Simulation summary

intermetallic Zr3Ir2RhAl3 (P-62m, hexagonal)
functional: PBEsol
density of states within about 0.2 eV of the Fermi energy: 0.530 states/eV per atom

Bi4Se2S (R-3m, rhombohedral), at 3 GPa
functional: rVV10
computed band gap: 0.00 eV

Cu5Al (Cmmm)
functional: EAM (force field)
Voigt–Reuss–Hill shear modulus: 19.59 GPa
Young's modulus E in the Hill approximation: 54.41 GPa
Hill-averaged Poisson ratio: 0.389
speed of sound (longitudinal, polycrystalline): 3.794 km s⁻¹
S-wave velocity of the polycrystalline material: 1.617 km s⁻¹
elastic-constant Debye temperature TD: 233.0 K

AgNi2AlO4 (silver nickel aluminum oxide) (I-42m, tetragonal), biaxially strained by +1.2% in the (110) plane
functional: r2SCAN
net magnetization: 0.50 μB/atom